{"formula": "tetragonal Cl7Cs3Pu2", "sg": "I4/mmm, tetragonal", "xc": "r2SCAN+rVV10", "D(EF) with spin-orbit interaction [per eV per atom]": 1.12}
{"formula": "cubic AsSnV6", "sg": "Pm-3, cubic", "xc": "DFT (r2SCAN)", "D(EF) with spin-orbit interaction [per eV per atom]": 0.79}
{"formula": "cubic Hf2N4Ta", "sg": "Fd-3m, cubic", "xc": "DFT (r2SCAN)", "D(EF) with spin-orbit interaction [per eV per atom]": 0.40, "cohesive energy with SOC [eV/atom]": 7.11}
{"formula": "orthorhombic AlHf2NZr", "sg": "Cmcm, orthorhombic", "xc": "DFT (r2SCAN)", "D(EF) with spin-orbit interaction [per eV per atom]": 0.47, "cohesive energy with SOC [eV/atom]": 6.27}
{"formula": "tetragonal Cu2GeNiTe4", "sg": "I-42m, tetragonal", "xc": "r2SCAN+rVV10", "D(EF) with spin-orbit interaction [per eV per atom]": 0.56}
{"formula": "monoclinic Au2BiInSn", "sg": "C2/m, monoclinic", "xc": "r2SCAN+rVV10", "D(EF) with spin-orbit interaction [per eV per atom]": 0.40}
{"formula": "NaTl2NpCl8", "sg": "P2/m", "xc": "r2SCAN+rVV10", "D(EF) with spin-orbit interaction [per eV per atom]": 0.20}
{"formula": "hexagonal Ni2SnTe", "sg": "P-6m2, hexagonal", "xc": "DFT (r2SCAN)", "D(EF) with spin-orbit interaction [per eV per atom]": 0.43}